First-principles data

DD-PBE0 on HSE06 geometries predicts that an As antisite on the Ga site next to a Ga antisite on the As site in zinc blende GaAs (charge +1, spin 1/2, about Cs symmetry, nucleus: As with 4 Ga at 2.45 to 2.46 Å, 3.97 Å from the atom with the most spin, mean of 2 alike) (remark: probably depends on the cell's size; sensitive to the k-mesh; rough, as it's sensitive to the k-mesh) has a ⁷⁵As NQCC of -13.5 MHz.
r²SCAN on HSE06 geometries predicts that As on N's site next to Ca on Ga's site in wurtzite GaN (P63mc) (charge 0, spin 1/2, about C3v symmetry, nucleus: As with 3 Ga at 2.28 Å and 1 Ca at 2.63 Å, part of the defect and with the most spin) has a ⁷⁵As NQCC of 209 MHz and a Voronoi spin population of the atom of 0.563 electrons.